- β-HfIN: HSE06 + spin-orbit coupling intrinsic S at T = 900 K (DOS scattering model) 515 μV K⁻¹
- CsGdO₁₂P₄ (space group P2₁/c): DFT-r2SCAN mean Cs on-site force constant 39 N/m, mean Gd on-site force constant 218 N/m, mean P on-site force constant 1025 N/m, mean O on-site force constant 384 N/m
- AlF₃K₂O₄S (space group Pbcn), calculated at 300 K: DFT-r2SCAN median velocity of phonons carrying heat along the worst-conducting direction 2.0 km s⁻¹, median lifetime of heat-carrying phonons along the direction of lowest thermal conductivity 3.3 ps
- AlLa₃S₆ (space group Cmc2₁), calculated at 600 K: r2SCAN+rVV10 median free path ℓ of the phonons that carry heat 38 nm, median group speed of heat-conducting phonon modes 2.3 km s⁻¹, κ-weighted median phonon relaxation time 14 ps
- Al₂MgSeTe₃ (space group P1): r2SCAN+rVV10 and r2SCAN (remark: signs depend on the cell's orientation) piezoelectric coefficient d31 1.2 pC/N, piezoelectric coefficient d32 -1.4 pC/N, piezoelectric coefficient d33 0.2 pC/N, piezoelectric coefficient d34 0.9 pC/N, piezoelectric coefficient d35 0.7 pC/N, piezoelectric coefficient d36 -6.5 pC/N
- beta-Cu₂O₇V₂: DFT-r2SCAN mean Cu on-site force constant 199 N/m, mean V on-site force constant 740 N/m, mean O on-site force constant 249 N/m
- CrLaO₆Ru (space group P1̄): r2SCAN+U and HSE06 highest polar longitudinal optical phonon frequency 744 cm^-1
- AuClTe₂ (space group Cmcm): r2SCAN + spin-orbit coupling (remark: The undoped crystal's own electrons and holes change the coefficient by 10 μV/K or more up to 10²⁰ per cm³ at 300 K, up to 10²⁰ at 600 K and up to 10²⁰ at 900 K, and the second set's often at heavier doping and lower temperature too. Those values, of which some even have their sign reversed, hang on the overlap, and on giving electrons and holes the same relaxation time. r2SCAN can close a real gap. HSE06 gives these bands no gap) intrinsic S at T = 300 K (DOS scattering model) 51 μV K⁻¹, intrinsic S at T = 600 K (DOS scattering model) 69 μV K⁻¹, intrinsic S at T = 900 K (DOS scattering model) 65 μV K⁻¹
- ordered MoTe₀.₅Se₁.₅ (space group P6̄m2): r2SCAN+rVV10 (remark: without LO-TO splitting) ω_max(Γ) 349 cm^-1
- β-MnS (space group F-43m): r2SCAN and HSE06 (remark: signs depend on the cell's orientation) piezoelectric coefficient d14 5.4 pC/N
- ordered Sr₀.₅Ca₀.₅Te₂ (space group P4/nbm), calculated at 300 K: r2SCAN+rVV10 grain-interior phonon thermal conductivity parallel to a at 100 nm grain size 1.5 W/m·K, grain-interior phonon thermal conductivity parallel to b at 100 nm grain size 1.5 W/m·K, c-axis lattice thermal conductivity of a single 100 nm grain 1.0 W/m·K
- Ga₅O₁₄SiY₃ (space group P3): DFT-r2SCAN electron Fröhlich coupling constant 2.56, electron polaron stabilization energy 136 meV, electron polaron effective mass 0.66 m_e, average LO phonon energy 51 meV